formula & space group & functional & remark & mixing enthalpy with respect to Cmmm Ca3SeC3 and Cmmm Ca3SeSi3 [meV atom⁻¹] \\
\hline
Ca3SeSiC2 & Cmmm, #65 & HISS & doubtful: the cell and its end members may not have kept one structure & 342.0 \\